When AlH(Me-amd) adsorbed on Al-terminated NiAl(100) (Me-amd: N,N'-dimethylacetamidinate) is calculated with rev-vdW-DF2, the d_min(Al_ads-Al_surf) is 2.52 Å, the shortest N–Al bond length between adsorbate and surface is 1.99 Å, the shortest C–Al bond length between adsorbate and surface is 2.04 Å, the intramolecular Al–N bond length of the adsorbed species is 1.97 Å, the longest C-N bond length in the adsorbate is 1.56 Å and the intramolecular Al–C bond length of the adsorbed species is 2.52 Å. When Al(CH3)2 adsorbed on Al-terminated Al3Ta(110) precovered with 3.6 N(CH3)2 per nm² (1.4 nm² cell) is calculated with rev-vdW-DF2 (remark: the layer rearranges into a higher form than its reference, and a lower one may exist), the d_min(Al_ads-Al_surf) is 2.66 Å, the shortest Al–Ta bond length between adsorbate and surface is 2.85 Å, the shortest C–Al bond length between adsorbate and surface is 2.32 Å, the longest Al-C bond length in the adsorbate is 2.13 Å and the longest C-H bond length in the adsorbate is 1.11 Å.